{"compound": "rhombohedral graphite (C)", "space_group": "R3̄m", "system": "biaxially strained by -0.75% in the (0001) plane", "method": "rev-vdW-DF2", "lowest Γ-point phonon frequency excluding acoustic modes (imaginary reported as negative) [cm^-1]": 853.5}
{"compound": "Cd3SeTe2", "space_group": "Imm2", "method": "LDA", "lowest Γ-point phonon frequency excluding acoustic modes (imaginary reported as negative) [cm^-1]": 34.46}
{"compound": "PdAu intermetallic", "space_group": "R3̄m", "system": "ε_biax = +2.4% in the (0001) plane, all other strains zero", "method": "PBEsol", "lowest Γ-point phonon frequency excluding acoustic modes (imaginary reported as negative) [cm^-1]": 81.88}
{"compound": "BaSiCO", "space_group": "P3m1", "method": "SevenNet-l3i5 (machine-learned potential)", "lowest Γ-point phonon frequency excluding acoustic modes (imaginary reported as negative) [cm^-1]": -201.1}
{"compound": "TaRuCoAl", "space_group": "P4mm", "system": "at 4 GPa", "method": "MACE-MPA-0 (machine-learned potential)", "lowest Γ-point phonon frequency excluding acoustic modes (imaginary reported as negative) [cm^-1]": 137.7}
{"compound": "rutile TiO2", "space_group": "P42/mnm", "system": "+3% uniaxial strain along [110]", "method": "PBEsol", "lowest Γ-point phonon frequency excluding acoustic modes (imaginary reported as negative) [cm^-1]": -165.0, "mean electronic dielectric constant ε∞": 7.870, "static refractive index n(0) averaged over directions": 2.805, "experimental value": "unstrained TiO2 (rutile, P42/mnm): electronic permittivity = 7.37 (weighted mean over directions), refractive index = 2.9 (larger of the two principal indices)"}
{"compound": "HgZn₂SeTe₂", "space_group": "P3m1", "method": "PBEsol", "lowest Γ-point phonon frequency excluding acoustic modes (imaginary reported as negative) [cm^-1]": 24.13}
{"compound": "Cs₃NiF₅ (cesium nickel fluoride)", "space_group": "P4/mbm", "method": "MACE-MPA-0 (machine-learned potential)", "lowest Γ-point phonon frequency excluding acoustic modes (imaginary reported as negative) [cm^-1]": -68.34}
{"compound": "AlB₇P₈", "space_group": "Pmm2", "method": "PET-MAD-S 1.6+D3(BJ) (machine-learned potential)", "lowest Γ-point phonon frequency excluding acoustic modes (imaginary reported as negative) [cm^-1]": -153.3}
{"compound": "Nb₂O₅ (niobium oxide)", "space_group": "Pmmn", "system": "under uniaxial strain of -1% in the [001] direction", "method": "PBEsol", "lowest Γ-point phonon frequency excluding acoustic modes (imaginary reported as negative) [cm^-1]": 35.64}
{"compound": "SmPd₂Al₂ intermetallic", "space_group": "I4/mmm", "method": "SevenNet-0 (machine-learned potential)", "remark": "doubtful: it relaxed to a cell whose proportions differ from the given one's by over 8%", "lowest Γ-point phonon frequency excluding acoustic modes (imaginary reported as negative) [cm^-1]": 84.50}
{"compound": "MgWO₄ (magnesium tungsten oxide)", "space_group": "I4₁/amd", "method": "MACE-MPA-0 (machine-learned potential)", "lowest Γ-point phonon frequency excluding acoustic modes (imaginary reported as negative) [cm^-1]": -62.70}